First-principles data

| formula | system | theory | remark | quadrupole coupling C_Q of ¹⁷O [MHz] | field-gradient asymmetry η |
|---|---|---|---|---|---|
| melt-quenched amorphous InGaZnO₄ (quench rate 3 K/ps) | O atom (bonded to 1 In, 1 Ga and 2 Zn at 1.88 to 2.27 Å), defect-free, melt-quenched sample 7 | DFT (r2SCAN) | such values missed their lab check; a learned potential made the glass | -2.94 | 0.28 |